Within r2SCAN, Sc2Si2O7 (space group P21/c) is found to have a mean distance d_avg of the 6 nearest atoms from the Sc site of 2.133 Å.
Within r²SCAN+D3(BJ), Sc3SbSe2Te4 (space group Pm) is found to have a mean distance d_avg of the 6 nearest atoms from the Sc site of 2.849 Å.